Simulation summary

compound & space group & functional & volume [Å³/atom] \\
\hline
trigonal GeSiCSn & P3m1 & MACE-MPA-0 (machine-learned potential) & 18.7 \\
tetragonal HfZr$_{3}$Si$_{4}$Se$_{2}$S$_{2}$ & I4mm & PBEsol & 17.2 \\